Simulation summary

Within optB86b-vdW on r²SCAN geometries, interstitial cobalt diffusion in HfB2 in No. 191 (remark: not checked against measurements) is found to have a barrier to migration parallel to the (001) plane of 1.68 eV, an activation energy for migration in three dimensions of 2.12 eV, an energy cost of the true interstitial over the most stable form, where it replaces a host atom on its site of 1.40 eV and a diffusion barrier between interstitial sites, excluding paths that rest on a host atom's site of 0.28 eV.
The beryllium-sulfur pair (BeGa–SN) in wurtzite GaN in No. 186 (charge 0, Cs symmetry, atom: the defect's Be, with 3 N and 1 S as neighbours) was studied in DFT-r2SCAN, where its Einstein wavenumber ν̃_E in the stiffest direction with the remaining atoms held fixed equals 597 cm⁻¹, its middle principal Einstein frequency of the atom with the rest of the lattice held fixed equals 582 cm⁻¹ and its lowest principal Einstein frequency of the atom with the rest of the lattice held fixed equals 574 cm⁻¹.
P-4m2 GaAlAs2 with 6.8×10²⁰ Si atoms/cm³ occupying 6.25% of the Ga positions (ordered alloy, periodically repeated neutral dopants, lattice constants fixed at the undoped r2SCAN values, no SOC) was studied in LAK on r²SCAN geometries (remark: not checked against measurements), where its M_rms·V_cell for dopant scattering of electrons (q = 1.11 Å⁻¹, states 0.00 eV from Ec) equals 100 eV Å³.
Within DFT-r2SCAN, a cadmium-for-ruthenium substitution (CdRu) in AlRu in No. 221 (remark: not checked against measurements) is found to have a dissolution energy of Cd with elemental bulk Cd and Ru as reference states of 0.97 eV.
Within r²SCAN on HSE06 geometries, the indium-magnesium pair (InGa–MgGa) in monoclinic Ga2O3 (charge 0, spin 1/2, on the Ga site with 6 O at a mean 2.00 Å and the Ga site with 6 O at a mean 2.00 Å, about C1 symmetry, nucleus: O with 2 Ga at 1.80 to 1.82 Å and 1 Mg at 1.97 Å, 2.87 Å from the atom with the most spin) (remark: in a test radical the isotropic part was over 25% off the all-electron value) is found to have a ¹⁷O Fermi contact term of -9.10 MHz and a ¹⁷O dipolar hyperfine coupling T (A∥ = a_iso + 2T) of -10.2 MHz.
The reaction Al(NMe2)3* → Al vacancy + Al(NMe2)3(g) at a top Al atom (originally bonded to 5 F) on α-AlF3(11-20) surface (1.39 nm² slab cell) was studied in ωB97M-V//r²SCAN+rVV10 (remark: not checked against measurements; a state may be metastable), where its E_des(etch product) equals 3.46 eV.
Within r²SCAN+rVV10, a parallel-plate capacitor of wurtzite-type AlN(0001) with both V(111) plates grounded (film: 8 cation layers, single domain, electrodes: BCC V strained to film, interfaces: abrupt) (remark: not checked against measurements) is found to have a mean out-of-plane polar cation–anion off-centring in the bulk material of 0.59 Å.
Within RPBE//rev-vdW-DF2, the reaction Ni(CH2CHCH2)2(g) + SiH2I2(g) → NiSi(s) + 3 C2H2(g) + 3 H2(g) + I2(g) (remark: this method missed its lab check, putting depositions too far uphill) is found to have a reaction energy without zero-point or thermal corrections of 6.21 eV, a reaction free energy ΔG(T = 200 °C, pi = 1 bar for each gas) of 2.38 eV, a reaction free energy ΔG(T = 300 °C, pi = 1 bar for each gas) of 1.72 eV and a reaction free energy ΔG(T = 400 °C, pi = 1 bar for each gas) of 1.04 eV.
Within DFT-r2SCAN, an H atom (of a hydroxyl; nearest O at 0.972 and 2.16 Å; its O has Ga at 1.90 Å (which has 4 O), In at 2.27 Å (6 O), In at 2.35 Å (6 O)) at interstitial H (charge +1; as a hydroxyl; nearest metals Ga at 2.3 Å, In at 2.6 Å, Ga at 2.7 Å, In at 2.9 Å and In at 2.9 Å) in a-In-Ga-O (cation ratio In:Ga = 1:5) (remark: such values missed their lab check, which had only other elements; a learned potential made the glass) is found to have a nuclear quadrupole coupling constant C_Q of ²H of 0.275 MHz and an EFG asymmetry parameter η of 0.08.
Within DFT-HSE06, an iridium-for-zirconium substitution (IrZr) in monoclinic ZrO2 (charge +1, spin 1, about C1 symmetry, nucleus: Zr with 7 O at 2.04 to 2.27 Å, 3.21 Å from the atom with the most spin) (remark: hardly checked against measurements for such a metal; the ground state is unsure; the isotropic part is numerically unsure by about 3 MHz; the isotropic part lacks core polarization) is found to have an a_iso(⁹¹Zr) of -10.5 MHz.
Nb on W's site beside P on S's site in free-standing monolayer 2H-WS2 was studied in r²SCAN+rVV10 (remark: such values missed their lab check), where its E(0/1-) - E_VBM equals 0.60 eV, its E_CBM - E(0/1-) equals 1.37 eV, its charge-state transition energy E(0/-1) on the absolute vacuum scale equals -5.35 eV, its E(1-/2-) - E_VBM equals 1.74 eV, its E_CBM - E(1-/2-) equals 0.23 eV and its charge-state transition energy E(-1/-2) on the absolute vacuum scale equals -4.21 eV.
SiHI2 adsorbed on CsCl-type RuSi(110), Ru/Si termination, F precoverage 12.3 nm⁻² (slab cell with a surface area of 0.97 nm²) was studied in rev-vdW-DF2 (remark: the surface itself rearranges; the layer rearranges into a lower form than its reference; the layer has a lower arrangement that the search missed; may include a further rebuilding of the surface), where its smallest bond length between Si of the adsorbate and Ru of the surface equals 2.41 Å, its shortest Si-Si bond length at the adsorbate/surface interface equals 2.58 Å, its smallest bond length between H of the adsorbate and Ru of the surface equals 1.78 Å, its smallest bond length between I of the adsorbate and Ru of the surface equals 2.84 Å, its smallest bond length between I of the adsorbate and Si of the surface equals 3.11 Å and its longest I–Si bond in the adsorbed species equals 2.63 Å.
NaTaO3 crystallized in a perovskite lattice ((111) film at 0% biaxial strain, space group Pnma, pseudocubic axes a ≤ b ≤ c) was studied in DFT (LDA) (remark: not checked against measurements; functionals give different space groups), where its cell parameter a equals 3.836 Å, its b-axis lattice constant equals 3.836 Å, its c equals 3.857 Å, its V/Z equals 56.75 Å3, its mean angle subtended at a shared anion by adjacent octahedral cations equals 154.7 deg and its maximum deviation of the cell angles from 90° equals 0.3 deg.
perovskite SrHfO3 with 1 Na for Sr and 1 F for O in 8 formula units (lowest arrangement found, stress-free, space group Pm, pseudocubic axes a ≤ b ≤ c) was studied in DFT-PBEsol (remark: not checked against measurements; includes local shifts around the defects), where its average a-axis polar displacement of hafnium atoms equals 0.021 Å, its mean Hf polar displacement along the b axis equals 0.009 Å, its site-averaged Hf polar displacement δc equals 0.000 Å and its ionic polarisation using formal charges equals 2.4 μC cm⁻².
Interstitial germanium diffusion in HfN in No. 225 was studied in DFT-r2SCAN, where its net atomic charge of Ge from Bader analysis, lowest-energy state equals -1.00 e, its magnetic moment of Ge in the lowest-energy state equals 0 μ_B, its defect relaxation volume in the ground state equals 24.9 Å3 and its nearest germanium-nitrogen separation in the lowest-energy state equals 1.84 Å.
An O atom (bonded to 4 In; 3.12 Å from the defect) at an O vacancy holding two H (charge 0; as two H on metals; the missing O was bonded to 2 In and 2 Ga; nearest metals In at 1.9 Å, Ga at 2.1 Å, In at 2.1 Å, Ga at 2.9 Å and Ga at 3.4 Å) in a-In-Ga-O (cation ratio In:Ga = 2:1) was studied in HSE06 on r²SCAN geometries (remark: such values missed their lab check; a learned potential made the glass; includes a lasting rearrangement of the glass), where its ¹⁷O quadrupole coupling constant (C_Q) equals 1.78 MHz.
Within optB86b-vdW on r²SCAN geometries, a titanium-for-silicon substitution (TiSi) in IrSi in No. 62 (Δμi ≤ 0 and vacancy E_f ≥ 0 as the only bounds on the rich limits, no limits from other compounds) (remark: not checked against measurements) is found to have a defect formation energy of dissolved Ti, Ir-rich chemical potentials, bulk Ti reference of -0.94 eV and a defect formation energy of dissolved Ti, Si-rich chemical potentials, bulk Ti reference of 0.35 eV.
The nitrogen-zirconium pair (NO–ZrLa) in A-type La2O3 (charge +1, spin 1/2, on the O site with 6 La at a mean 2.73 Å, about C1 symmetry, nucleus: N with 1 Zr at 2.34 Å, 5 La at 2.64 to 3.26 Å and 1 O at 2.65 Å, part of the defect and with the most spin) was studied in DD-PBE0 on HSE06 geometries (remark: this charge is never the stable one), where its isotropic ¹⁴N hfcc equals 16.1 MHz, its axial part b of the ¹⁴N hyperfine interaction (A∥ = a_iso + 2b) equals 35.6 MHz, its ¹⁴N quadrupole coupling constant e²qQ/h equals 5.67 MHz and its spin-up minus spin-down electron count in the atom's Voronoi cell equals 0.851 electrons.
A Ga atom (bonded to 4 O; 3.06 Å from the defect) at an O vacancy with one H 2.2 Å away (charge -1; as H on metal; the missing O was bonded to 2 Ga and 1 Zn; the metals nearest to the vacant site are Ga at 1.6 Å, Ga at 1.6 Å, Zn at 2.1 Å, Ga at 3.2 Å and Zn at 3.4 Å) in a-InGaZnO4 (cooling rate 3 K/ps) was studied in DFT-r2SCAN (remark: not checked against measurements; a learned potential made the glass; metals trap two of the electrons, and in HSE06 such forms are almost never as stable as charge +1; without the cell's charged background, about 0.2 eV higher per unit of positive charge; with the core hole its sign may differ), where its initial-state Ga 1s core-level shift (CLS) from the mean Ga binding energy in the defect-free film equals 0.14 eV and its Ga 1s BE shift (initial state only, same atom, defective minus pristine) equals 0.13 eV.
The oxygen-silicon pair (OAs–SiAs) in cubic GaAs (charge -1, spin 1/2, about C1 symmetry, nucleus: As with 4 Ga at 2.44 to 2.46 Å, 2.46 Å from the atom with the most spin) was studied in DFT-HSE06 (remark: this charge is never the stable one; the isotropic part lacks core polarization; in a test radical the isotropic part was over 25% off the all-electron value), where its ⁷⁵As isotropic hfcc equals 95.5 MHz and its axial hyperfine interaction parameter b for ⁷⁵As (where A∥ = a + 2b) equals 15.6 MHz.
Within harmonic transition-state theory on rev-vdW-DF2, MoO2I2* dissociation to MoOI2* + O* on H/Mo(110) with 10.7 H atoms/nm² (slab cell with a surface area of 1.12 nm²) (remark: this method missed its lab check on clean surfaces' barriers; may be too fast, as any rise to the separated fragments isn't counted) is found to have a log₁₀ of the reaction probability per gas-surface collision at 300 °C, without blocking by the layer of 0.0.
The reaction N-H* + N-Al(NH2)2* → (N)2Al(NH2)* + NH3 (condensation; following N-H* + AlMe3 → N-AlMe2* + CH4 and then N-AlMe2* + NH3 → N-AlMe(NH2)* + CH4 and then N-AlMe(NH2)* + NH3 → N-Al(NH2)2* + CH4; the grafted Al is bonded to one N and one NH2 of the surface) on AlN(10-10) with every surface Al capped by one NH2 and every surface N by one H (A_cell = 0.93 nm²) was studied in r²SCAN+rVV10 (remark: not checked against measurements; may be largely strain), where its ΔE_rxn (to separated products) equals 2.69 eV, its reaction energy to the bound products, pre-desorption equals 0.32 eV and its desorption energy of the gas-phase product equals 2.37 eV.
Within PBEsol at r²SCAN's lattice, the carbon-hydrogen pair (C_As–H_i) in cubic BAs (C3v-symmetric defect, net charge 0) is found to have a H–C bond length at the defect (64-site supercell, single k-point) of 1.246 Å.
Within PBEsol on HSE06 geometries, the magnesium-tantalum pair (MgHf–TaHf) in ordered Hf0.5Zr0.5O2 in No. 7 (polar orthorhombic phase, Hf and Zr in alternate (001) planes, charge 0, spin 1/2, about C1 symmetry, nucleus: Zr with 7 O at 2.02 to 2.28 Å, 2.28 Å from the atom with the most spin) (remark: the isotropic part is numerically unsure by about 3 MHz; the isotropic part lacks core polarization) is found to have an a_iso(⁹¹Zr) of 8.90 MHz.